First-principles data

monoclinic SiGe (space group Cm) | GGA-PBEsol | a-axis lattice constant: 17.09 angstrom | cell parameter along the b axis: 3.936 angstrom | c-axis lattice parameter: 7.866 angstrom
monoclinic In6PAs5 (space group Cm), neutral antisite indium on the arsenic sublattice (site 4 of 5), 36-atom cell, from the pure elements | DFT-LDA (remark: doubtful: it includes the strain energy of another functional's geometry) | formation energy: 1.90 eV